Calculated properties

Calculations on the point defect In_{Hf} in t-hafnium(IV) oxide with r²SCAN yield a magnitude of the In displacement from its lattice site for defect charge +1 of 0.14 Å.